DFT results

When gaseous BCl2(hfac) (name: dichloro(hexafluoroacetylacetonato)borane) is calculated with ωB97X-D3(BJ), the length of the shortest bond between central B and ligand Cl is 1.790 Å, the longest center-to-ligand B–Cl distance is 1.813 Å, the boron–oxygen distance (centre to ligand) is 1.525 Å, the Cl–B–Cl angle is 116 °, the minimum bond angle θ(Cl–B–O) is 107 ° and the maximum Cl–B–O valence angle is 109 °.